Calculated properties

SiHCl3 adsorbate on hydroxylated rutile SnO2(110) with surface densities of 4.7 nm⁻² terminal OH and 4.7 nm⁻² bridging OH, non-dissociative adsorption, θ = 0.78 nm⁻²
functional: r2SCAN+rVV10
minimum nonbonded Cl(ads)···H(surf) distance: 2.74 angstrom
largest-magnitude change in Si-Cl bond length on adsorption (signed): 0.007 angstrom
largest-magnitude change in Si-H bond length on adsorption (signed): -0.007 angstrom